Simulation summary

compound	space group	system	functional	result
WAl3N4	P-6m2	on the lattice of WMo3N4	DFT (PBEsol)	electronic DOS in a window of about ±0.2 eV centered on the Fermi energy 0.346 states/eV per atom
PbSiN2	P3m1	-	PBE+D3(BJ)	cell volume per atom 15 Å³ per atom